Computed values

The reaction SiH4(g) → SiH3* + H* (dissociative adsorption) at the two atoms of the upper terrace's last dimer (bare Si and bare Si) on Si(001)-(2×1):H surface with SB steps of the rebonded type, bare only at the reaction site (4.73 nm² supercell) was studied in transition-state theory on HSE06-D3(BJ)//r2SCAN+rVV10 with a CCSD(T) cluster correction (remark: r2SCAN+rVV10 missed its lab check on barriers), where its log10 of the gas-surface reaction rate in s⁻¹ per free site at a reactant gas pressure of 1 Torr and 400 °C equals 0.8, its log10 of the gas-surface reaction rate in s⁻¹ per free site at a reactant gas pressure of 1 Torr and 600 °C equals 1.3, its log10 of the gas-surface reaction rate in s⁻¹ per free site at a reactant gas pressure of 1 Torr and 800 °C equals 1.6, its log10 of the gas-surface reaction rate in s⁻¹ per free site at a reactant gas pressure of 1 Torr and 1000 °C equals 1.9, its log10 of the rate coefficient in s⁻¹ for crossing the barrier out of the adsorbed state at 400 °C equals 7.3 and its log10 of the rate coefficient in s⁻¹ for crossing the barrier out of the adsorbed state at 600 °C equals 8.1.
The etch step (*O)2SiF2 + H2O(g) → (*O)SiF2(OH) + *OH (H2O breaking the Si-O back bond; once the site has reacted with 1 HF) on α-cristobalite SiO₂(101) with a surface fluorine density of 4.9 nm⁻² (cell area 1.63 nm²) was studied in transition-state theory on HSE06-D3(BJ)//r2SCAN+rVV10 (remark: r2SCAN+rVV10 missed its lab check on barriers; a lower path may exist), where its log₁₀[r(1 Torr, 25 °C)/s⁻¹] for reaction from the gas phase (r per free site) equals -13.5, its log₁₀[r(1 Torr, 250 °C)/s⁻¹] for reaction from the gas phase (r per free site) equals -6.8, its log₁₀[r(1 Torr, 600 °C)/s⁻¹] for reaction from the gas phase (r per free site) equals -3.2, its common logarithm of the rate coefficient in s⁻¹ for crossing the barrier from the adsorbed state at 25 °C equals -7.1 and its common logarithm of the rate coefficient in s⁻¹ for crossing the barrier from the adsorbed state at 250 °C equals 0.7.